Calculated properties

DFT-PBE gives the (001) surface of alpha-cristobalite-like CO2 (P41212) (4.2 Å film) an electron affinity (EA) of 3.81 eV.